Simulation summary

r²SCAN gives a Ga vacancy with added H near the interface of amorphous SiO2 on amorphous InGaZnO4 (model 2) (2.4 Å into the amorphous InGaZnO4 from interface 1) (remark: one site in one model; a metastable level in HSE06; the glass itself may hold the carrier; the defect moves or rebonds away from this site; includes a wider rearrangement of the stack; the same calculation in HSE06 missed its lab check) a +2/+1 trap level above the valence band edge of amorphous InGaZnO4 of 0.78 eV and a +1/0 trap level above the valence band edge of amorphous InGaZnO4 of 0.45 eV.